Simulation summary

GeSc₂SeTe₃, two-dimensional structure, +1% biaxial strain in its plane by LDA (VWN) (remark: doubtful: the gap is so narrow that the bands may be crossed or inverted) → calculated direct band gap 0.510 eV